Computed values

* I-42m Cu2HgSiTe4(001) on Fm-3m NiO(100): r2SCAN+rVV10 with HSE06 band edges valence-band edge of Cu<sub>2</sub>HgSiTe<sub>4</sub> above that of NiO 1.75 eV, conduction-band edge of Cu<sub>2</sub>HgSiTe<sub>4</sub> above that of NiO -2.19 eV
* MgBr<sub>2</sub>(0001) (P-3m1)/Na<sub>2</sub>PtO<sub>2</sub>(001) (Immm) interface: r2SCAN+rVV10 with HSE06 band edges valence-band edge of MgBr<sub>2</sub> above that of Na<sub>2</sub>PtO<sub>2</sub> -4.29 eV, conduction-band edge of MgBr<sub>2</sub> above that of Na<sub>2</sub>PtO<sub>2</sub> -2.02 eV
* Si<sub>2</sub>CN<sub>4</sub>(100) (Aea2)/CaCl<sub>2</sub>(010) (Pnnm) interface: r2SCAN+rVV10 with HSE06 band edges valence-band edge of Si<sub>2</sub>CN<sub>4</sub> above that of CaCl<sub>2</sub> 1.41 eV, conduction-band edge of Si<sub>2</sub>CN<sub>4</sub> above that of CaCl<sub>2</sub> 0.131 eV
* Gd<sub>2</sub>Ti<sub>2</sub>O<sub>7</sub>(100) (Fd-3m)/ZnAl<sub>2</sub>S<sub>4</sub>(100) (Fd-3m) interface, lattice match 2: r2SCAN+rVV10 with HSE06 band edges (remark: 4f levels left out) valence-band edge of Gd<sub>2</sub>Ti<sub>2</sub>O<sub>7</sub> above that of ZnAl<sub>2</sub>S<sub>4</sub> -2.25 eV, conduction-band edge of Gd<sub>2</sub>Ti<sub>2</sub>O<sub>7</sub> above that of ZnAl<sub>2</sub>S<sub>4</sub> -1.17 eV
* CaF<sub>2</sub>(111) (Fm-3m)/KNdTe<sub>2</sub>(0001) (R-3m) interface: r2SCAN+rVV10 with HSE06 band edges (remark: 4f levels left out) valence-band edge of CaF<sub>2</sub> above that of KNdTe<sub>2</sub> -7.16 eV, conduction-band edge of CaF<sub>2</sub> above that of KNdTe<sub>2</sub> 0.740 eV
* CdZnTe<sub>2</sub>(100) (P-4m2) [zincblende (110)]/CuInSe<sub>2</sub>(101) (I-42d) interface: r2SCAN+rVV10 with HSE06 band edges valence-band edge of CdZnTe<sub>2</sub> above that of CuInSe<sub>2</sub> 0.0777 eV, conduction-band edge of CdZnTe<sub>2</sub> above that of CuInSe<sub>2</sub> 0.865 eV
* SiSe<sub>2</sub>(110) (Ibam)/KAlF<sub>4</sub>(001) (P4/mbm) interface: r2SCAN+rVV10 with HSE06 band edges valence-band edge of SiSe<sub>2</sub> above that of KAlF<sub>4</sub> 2.33 eV, conduction-band edge of SiSe<sub>2</sub> above that of KAlF<sub>4</sub> -4.71 eV
* BaBr<sub>2</sub>(001) (Pnma)/GeSb<sub>2</sub>Te<sub>4</sub>(0001) (R-3m) interface: r2SCAN+rVV10 with HSE06 band edges valence-band edge of BaBr<sub>2</sub> above that of GeSb<sub>2</sub>Te<sub>4</sub> -1.85 eV, conduction-band edge of BaBr<sub>2</sub> above that of GeSb<sub>2</sub>Te<sub>4</sub> 3.11 eV
* YScO<sub>3</sub>(110) (Pnma)/SnNb<sub>2</sub>O<sub>6</sub>(100) (C2/c) interface: r2SCAN+rVV10 with HSE06 band edges valence-band edge of YScO<sub>3</sub> above that of SnNb<sub>2</sub>O<sub>6</sub> -1.48 eV, conduction-band edge of YScO<sub>3</sub> above that of SnNb<sub>2</sub>O<sub>6</sub> 2.34 eV
* Bi<sub>2</sub>OS<sub>2</sub>(001) (P4/nmm)/SrTiO<sub>3</sub>(100) (Pm-3m) interface: r2SCAN+rVV10 with HSE06 band edges valence-band edge of Bi<sub>2</sub>OS<sub>2</sub> above that of SrTiO<sub>3</sub> 1.88 eV, conduction-band edge of Bi<sub>2</sub>OS<sub>2</sub> above that of SrTiO<sub>3</sub> -0.511 eV
* Sb<sub>2</sub>Se<sub>3</sub>(100) (Pnma)/SrBi<sub>2</sub>Ta<sub>2</sub>O<sub>9</sub>(100) (Cmc2<sub>1</sub>) interface: r2SCAN+rVV10 with HSE06 band edges valence-band edge of Sb<sub>2</sub>Se<sub>3</sub> above that of SrBi<sub>2</sub>Ta<sub>2</sub>O<sub>9</sub> 2.00 eV, conduction-band edge of Sb<sub>2</sub>Se<sub>3</sub> above that of SrBi<sub>2</sub>Ta<sub>2</sub>O<sub>9</sub> -0.396 eV
* InSb(100) (F-43m)/SrSe(100) (Fm-3m) interface, lattice match 2: r2SCAN+rVV10 with HSE06 band edges valence-band edge of InSb above that of SrSe 1.87 eV, conduction-band edge of InSb above that of SrSe -0.984 eV
* Bi<sub>2</sub>GeO<sub>5</sub>(110) (Cmc2<sub>1</sub>)/ZnGeAs<sub>2</sub>(110) (I-42d) interface: r2SCAN+rVV10 with HSE06 band edges valence-band edge of Bi<sub>2</sub>GeO<sub>5</sub> above that of ZnGeAs<sub>2</sub> -3.01 eV, conduction-band edge of Bi<sub>2</sub>GeO<sub>5</sub> above that of ZnGeAs<sub>2</sub> -0.501 eV
* Fm-3m SrO(100) on Pmc21 ScAlN2(010) [wurtzite (10-10)]: r2SCAN+rVV10 with HSE06 band edges valence-band edge of SrO above that of ScAlN<sub>2</sub> -2.09 eV, conduction-band edge of SrO above that of ScAlN<sub>2</sub> -1.52 eV
* WSe<sub>2</sub>(0001) (P6<sub>3</sub>/mmc)/GeTe(111) (Fm-3m) interface: r2SCAN+rVV10 with HSE06 band edges valence-band edge of WSe<sub>2</sub> above that of GeTe -0.633 eV, conduction-band edge of WSe<sub>2</sub> above that of GeTe 0.501 eV
* BiSe<sub>2</sub>(100) (C2/m)/BaSnO<sub>3</sub>(100) (Pm-3m) interface: r2SCAN+rVV10 with HSE06 band edges valence-band edge of BiSe<sub>2</sub> above that of BaSnO<sub>3</sub> 2.06 eV, conduction-band edge of BiSe<sub>2</sub> above that of BaSnO<sub>3</sub> 0.419 eV